DFT results

amorphous In-Ga oxide (In:Ga = 3:1), In atom (bonded to 6 O; 2.72 Å from the defect) at an O vacancy (charge +2; the missing O was bonded to 3 In and 1 Ga; nearest metals In at 2.1 Å, Ga at 2.4 Å, In at 2.5 Å, In at 2.7 Å and Ga at 3.3 Å)
functional: r²SCAN
remark: not checked against measurements; a learned potential made the glass; without the cell's charged background, about 0.2 eV higher per unit of positive charge; with the core hole its sign may differ
In 1s binding energy shift without final-state effects, relative to the In average in the defect-free film: -0.10 eV
In 1s BE shift (initial state only, same atom, defective minus pristine): -0.08 eV

amorphous oxide of In and Zn in the atomic ratio 5:1, In atom (neighbours O at 2.10, 2.16, 2.16, 2.21, 2.22 and 2.35 Å; nearest metal In at 2.95 Å; 2.31 Å from the defect) at an O vacancy (charge +2; the missing O was bonded to 4 In; nearest metals In at 2.3 Å, In at 2.7 Å, In at 2.7 Å, In at 2.9 Å and In at 3.5 Å)
functional: r²SCAN
remark: not checked against measurements; a learned potential made the glass; includes a lasting rearrangement of the glass; without the cell's charged background, about 0.2 eV higher per unit of positive charge; with the core hole its sign may differ
In 1s binding energy shift without final-state effects, relative to the In average in the defect-free film: 0.03 eV
In 1s BE shift (initial state only, same atom, defective minus pristine): -0.54 eV

amorphous In-Ga-Zn oxide (In:Ga:Zn = 3:2:1), In atom (bonded to 5 O; to 6 O without the defect; 2.56 Å from the defect) at an O vacancy (charge 0; the missing O was bonded to 3 In and 1 Ga; nearest metals Ga at 1.6 Å, In at 2.0 Å, In at 2.6 Å, In at 2.6 Å and In at 3.6 Å)
functional: r²SCAN
remark: not checked against measurements; a learned potential made the glass; with the core hole its sign may differ
In 1s binding energy shift without final-state effects, relative to the In average in the defect-free film: 0.27 eV
In 1s BE shift (initial state only, same atom, defective minus pristine): 0.27 eV

amorphous In-Ga-Zn oxide (In:Ga:Zn = 10:1:1), In atom (bonded to 5 O; 3.69 Å from the defect) at interstitial H (charge -1; as H on metal; nearest metals Zn at 1.9 Å, Ga at 2.0 Å, In at 2.1 Å, In at 3.1 Å and In at 3.1 Å)
functional: r²SCAN
remark: not checked against measurements; a learned potential made the glass; usually not the lowest form at this charge; without the cell's charged background, about 0.2 eV higher per unit of positive charge; with the core hole its sign may differ
In 1s binding energy shift without final-state effects, relative to the In average in the defect-free film: -0.11 eV
In 1s BE shift (initial state only, same atom, defective minus pristine): -0.04 eV

amorphous In-Zn oxide (In:Zn = 1:1), In atom (bonded to 5 O; 3.95 Å from the defect) at an O vacancy holding one H (charge +1; as H on metal; the missing O was bonded to 1 In and 3 Zn; nearest metals Zn at 2.0 Å, In at 2.2 Å, Zn at 2.3 Å, In at 3.0 Å and Zn at 3.1 Å)
functional: r²SCAN
remark: not checked against measurements; a learned potential made the glass; includes a lasting rearrangement of the glass; without the cell's charged background, about 0.2 eV higher per unit of positive charge; with the core hole its sign may differ
In 1s binding energy shift without final-state effects, relative to the In average in the defect-free film: 0.38 eV
In 1s BE shift (initial state only, same atom, defective minus pristine): 0.24 eV

a-In₂O₃, In atom (bonded to 5 O; 2.66 Å from the defect) at an O vacancy (charge +2; the missing O was bonded to 4 In; nearest metals In at 2.5 Å, In at 2.5 Å, In at 2.5 Å, In at 2.7 Å and In at 3.5 Å)
functional: r²SCAN
remark: not checked against measurements; a learned potential made the glass; without the cell's charged background, about 0.2 eV higher per unit of positive charge; with the core hole its sign may differ
In 1s binding energy shift without final-state effects, relative to the In average in the defect-free film: 0.26 eV
In 1s BE shift (initial state only, same atom, defective minus pristine): 0.38 eV

amorphous InGaZnO4 of low density (4.75 g/cm³), In atom (bonded to 5 O; 3.85 Å from the defect) at an O vacancy with one H 4.1 Å away (charge +1; as H on metal; the missing O was bonded to 2 Ga and 1 Zn; the metals nearest to the vacant site are Zn at 2.0 Å, Ga at 2.5 Å, Ga at 3.3 Å, In at 3.6 Å and In at 3.7 Å)
functional: r²SCAN
remark: not checked against measurements; a learned potential made the glass; includes a lasting rearrangement of the glass; without the cell's charged background, about 0.2 eV higher per unit of positive charge; with the core hole its sign may differ
In 1s binding energy shift without final-state effects, relative to the In average in the defect-free film: 0.60 eV
In 1s BE shift (initial state only, same atom, defective minus pristine): 0.26 eV

amorphous In-Ga oxide (In:Ga = 2:1), In atom (bonded to 5 O; 3.74 Å from the defect) (the higher in shift of 2 such) at an O vacancy holding two H (charge 0; as two H on metals; the missing O was bonded to 2 In and 1 Ga; nearest metals Ga at 1.9 Å, In at 2.0 Å, In at 2.1 Å, In at 3.4 Å and In at 3.8 Å)
functional: r²SCAN
remark: not checked against measurements; a learned potential made the glass; the structure isn't a minimum in HSE06; includes a lasting rearrangement of the glass; with the core hole its sign may differ
In 1s binding energy shift without final-state effects, relative to the In average in the defect-free film: 0.16 eV
In 1s BE shift (initial state only, same atom, defective minus pristine): -0.11 eV

amorphous 1:1:2 indium-gallium-zinc oxide, In atom (bonded to 5 O; to 6 O without the defect; 2.31 Å from the defect) at an O vacancy (charge +2; the missing O was bonded to 2 In and 2 Zn; nearest metals Zn at 2.3 Å, In at 2.3 Å, In at 2.4 Å, Zn at 2.9 Å and Zn at 3.2 Å)
functional: r²SCAN
remark: not checked against measurements; a learned potential made the glass; includes a lasting rearrangement of the glass; without the cell's charged background, about 0.2 eV higher per unit of positive charge; with the core hole its sign may differ
In 1s binding energy shift without final-state effects, relative to the In average in the defect-free film: 0.37 eV
In 1s BE shift (initial state only, same atom, defective minus pristine): 0.68 eV

amorphous In-Ga-Zn oxide (In:Ga:Zn = 2:1:3), In atom (bonded to 5 O; 3.80 Å from the defect) at an O vacancy holding one H (charge -1; as H on metal; the missing O was bonded to 1 In and 3 Zn; nearest metals In at 1.6 Å, Zn at 2.0 Å, Zn at 2.0 Å, Zn at 2.2 Å and Zn at 3.1 Å)
functional: r²SCAN
remark: not checked against measurements; a learned potential made the glass; it may ionize in a larger cell; metals trap two of the electrons, and in HSE06 such forms are almost never as stable as charge +1; without the cell's charged background, about 0.2 eV higher per unit of positive charge; with the core hole its sign may differ
In 1s binding energy shift without final-state effects, relative to the In average in the defect-free film: -0.08 eV
In 1s BE shift (initial state only, same atom, defective minus pristine): -0.19 eV

amorphous 5:1:6 indium-gallium-zinc oxide, In atom (bonded to 6 O; to 5 O without the defect; 2.97 Å from the defect) at an O vacancy (charge +2; the missing O was bonded to 3 In; nearest metals In at 2.1 Å, In at 2.3 Å, In at 2.4 Å, In at 3.0 Å and In at 3.2 Å)
functional: r²SCAN
remark: not checked against measurements; a learned potential made the glass; without the cell's charged background, about 0.2 eV higher per unit of positive charge; with the core hole its sign may differ
In 1s binding energy shift without final-state effects, relative to the In average in the defect-free film: 0.21 eV
In 1s BE shift (initial state only, same atom, defective minus pristine): -0.17 eV